Computed values

With r²SCAN+rVV10, we obtain for a shorted parallel-plate capacitor made of (0001)-oriented WZ GaN and (101)-oriented, oxygen-terminated RuO<sub>2</sub> electrodes (8 cation planes thick, rutile RuO2 strained to fit the film, single domain, at the interface that the polarization points away from) (remark: not checked against measurements; the electrode is strained by up to 5.2%; an electrode reconstructed; an interface reacted) a surface density of contacts between the film's N and the electrode's Ru of 12.8 per nm², a length of the shortest contact between nitrogen in the film and ruthenium in the electrode of 1.72 Å, a mean contact distance d(N_film–Ru_electrode) of 2.07 Å, a surface density of contacts between the film's Ga and the electrode's O of 11.4 per nm², a length of the shortest contact between gallium in the film and oxygen in the electrode of 1.85 Å and a mean contact distance d(Ga_film–O_electrode) of 1.93 Å.

Calculations on a shorted capacitor of polar (Pca21) Hf0.5Zr0.5O2 (111) between Ru(0001) electrodes (6 cation planes thick, ordered alloy, hcp Ru strained to fit the film, abrupt single-domain model, polarization counted from cubic fluorite, with 1/2 N added for each outermost cation at its top interface, polarized away from the top interface, at the interface that the polarization points away from) with r²SCAN+rVV10 (remark: not checked against measurements) yield a surface density of contacts between the film's N and the electrode's Ru of 13.3 per nm², a length of the shortest contact between nitrogen in the film and ruthenium in the electrode of 1.89 Å, a mean contact distance d(N_film–Ru_electrode) of 1.95 Å, a surface density of contacts between the film's O and the electrode's Ru of 8.8 per nm², a length of the shortest contact between oxygen in the film and ruthenium in the electrode of 2.17 Å and a mean contact distance d(O_film–Ru_electrode) of 2.26 Å.

Calculations on a zero-bias (short-circuit) wurtzite AlN(0001) capacitor with two RuO<sub>2</sub>-terminated SrRuO<sub>3</sub>(001) contacts (8 cation planes thick, cubic perovskite SrRuO3 strained to fit the film, single domain, at the interface that the polarization points away from) with r²SCAN+rVV10 (remark: not checked against measurements; an electrode reconstructed; an interface reacted) yield a surface density of contacts between the film's N and the electrode's Ru of 13.3 per nm², a length of the shortest contact between nitrogen in the film and ruthenium in the electrode of 1.73 Å, a mean contact distance d(N_film–Ru_electrode) of 1.99 Å, a surface density of contacts between the film's Al and the electrode's O of 13.3 per nm², a length of the shortest contact between aluminum in the film and oxygen in the electrode of 1.77 Å and a mean contact distance d(Al_film–O_electrode) of 1.81 Å.